Compound	Symmetry	System	Method	Remark	Result
Ca3Ag3PAs2	P-6	+2.4% biaxial strain in the (0001) plane	r²SCAN+D3(BJ)-ATM	-	strain energy per atom 9.361 meV per atom; average in-plane normal stress (+ tensile, − compressive) 2.950 GPa
CoRh2CuAl8	Cmmm	-3% isotropic strain within the (100) plane	CHGNet 0.3.0 (machine-learned potential)	doubtful: it relaxed to a cell whose proportions differ from the given one's by over 8%	strain energy per atom 11.47 meV per atom; average in-plane normal stress (+ tensile, − compressive) -3.806 GPa
monoclinic GeNiSiTi	#6	+2% uniaxial strain along [100]	PET-OMat-S (machine-learned potential)	-	strain energy per atom 2.184 meV per atom; uniaxial stress (tension positive) 2.509 GPa
tetragonal As$_{2}$EuPdPt	#129	-1.5% biaxial strain in the (001) plane	SevenNet-0 (machine-learned potential)	-	strain energy per atom 1.817 meV per atom; average in-plane normal stress (+ tensile, − compressive) -1.017 GPa